Rh(PF3)4* → Rh(PF3)3* + PF3* on Rh(111) / rev-vdW-DF2 / stretched Rh-P bond length in the TS geometry (bond breaking): 2.72 angstrom / imaginary frequency of the transition state (magnitude, rigid slab): 98 cm^-1 / net charge on the adsorbate at the saddle point (Bader partitioning): -0.37 e / ΔZPE‡ (forward): -0.01 eV